Simulation summary

Calculations on La2Co3(110) surface (Cmce, No. 64) (6.4 Å thick) with DFT (PBEsol) yield a γ_surf of 1.35 J/m².
With DFT (PBEsol), we obtain for CuPt-ordered InAs0.5Sb0.5(11-20) surface (4.5 Å thick) a γ_surf of 0.39 J/m².